Task: estimate the v2-sregTM result for TiIr (Pm-3m) (at 8 GPa) (remark: doubtful).
Answer: ⟨v_F⟩ 2.937 10⁵ m/s